Computed values

When gaseous Sn(GeH2CH3)(CH3)3 is calculated with ωB97X-D3(BJ), the net dipole moment is 0.76 D.

We ran rev-vdW-DF2 on gaseous Zr(C6H6NO)2(OiPr)2 (C6H6NO has SMILES Cc1cccc([O-])n1) (from the crystal with space group P21/c, 8 formula units per primitive cell, hypothetical packing copied from the Ti analogue) and found that its permanent electric dipole moment (μ) is 2.83 D, its average length of the Zr–O bonds is 2.041 Å and its average length of the Zr–N bonds is 2.383 Å.

When gaseous ScCl3(NMe3) (name: trichloro(trimethylamine)scandium) is calculated with ωB97M-V without VV10//ωB97X-D3(BJ), the net dipole moment is 6.22 D.

We ran ωB97X-D3(BJ) on gaseous TiCpCl2F and found that its net dipole moment is 4.62 D.

We ran ωB97X-D3(BJ) on gaseous Pt(SiH2Cl)(CH3)2(cod)Cl (cod: 1,5-cyclooctadiene) and found that its net dipole moment is 6.17 D.

When gaseous In(NH2)F2 is calculated with ωB97X-D3(BJ), the net dipole moment is 3.79 D.

When gaseous MoCl5(py) (name: pentachloro(pyridine)molybdenum) is calculated with ωB97M-V without VV10//ωB97X-D3(BJ), the net dipole moment is 7.06 D.

When gaseous W(SiCl3)Br4 is calculated with ωB97X-D3(BJ), the net dipole moment is 2.47 D.

When gaseous PtH(CH2CHCH2)2(SiCl3) is calculated with ωB97X-D3(BJ), the net dipole moment is 5.26 D.

We ran ωB97X-D3(BJ) on gaseous WOF2I2 and found that its net dipole moment is 0.74 D.

When the isolated neutral Re–Ir diatomic system (lowest electronic state located, positive if the negative end points away from Ir) is calculated with scalar-relativistic r2SCAN, the μ(R = 0.45 Å) is -0.81 D, the μ(R = 0.5 Å) is -1.26 D, the μ(R = 0.6 Å) is -1.65 D, the μ(R = 0.7 Å) is 0.63 D, the μ(R = 0.8 Å) is 0.66 D and the μ(R = 0.9 Å) is -1.60 D.

When gaseous Mo(C13H28N3)(NtBu)2Cl (C13H28N3 has SMILES CC(C)N=C([N-]C(C)C)N(C(C)C)C(C)C) (from the crystal with space group P-1, 2 formula units per primitive cell, hypothetical packing copied from the W analogue) is calculated with rev-vdW-DF2, the permanent electric dipole moment (μ) is 4.80 D, the average length of the Mo–Cl bonds is 2.378 Å and the average length of the Mo–N bonds is 1.964 Å.

When gaseous Ru(CH3C(O)O)Cp is calculated with ωB97X-D3(BJ), the net dipole moment is 0.62 D.

We ran ωB97X-D3(BJ) on gaseous Ta(N(CH3)2)4(CH3) and found that its net dipole moment is 1.46 D.

We ran ωB97X-D3(BJ) on gaseous MoCl2F2 and found that its net dipole moment is 0.35 D.

We ran ωB97X-D3(BJ) on gaseous Hf(NHSiH2NHSiH2N(CH3)2)(N(CH3)2)2Cp and found that its net dipole moment is 1.29 D.

When gaseous RuO(C2H5)F3 is calculated with ωB97X-D3(BJ), the net dipole moment is 3.66 D.

When gaseous MnEt(CO)4 (name: tetracarbonyl(ethyl)manganese) is calculated with ωB97M-V without VV10//ωB97X-D3(BJ), the net dipole moment is 2.32 D.

We ran ωB97M-V without VV10//ωB97X-D3(BJ) on gaseous La(SiMe3)Cl2 (name: dichloro(trimethylsilyl)lanthanum) and found that its net dipole moment is 3.26 D.

We ran ωB97X-D3(BJ) on gaseous Ir(CH3S)(CO)2 and found that its net dipole moment is 2.62 D.

We ran ωB97M-V without VV10//ωB97X-D3(BJ) on gaseous Mn(CF3)(CO)5 (name: pentacarbonyl(trifluoromethyl)manganese) and found that its net dipole moment is 3.74 D.

When gaseous RuH(Me-amd)2I(CO) (Me-amd: N,N'-dimethylacetamidinate) is calculated with ωB97X-D3(BJ), the net dipole moment is 5.91 D.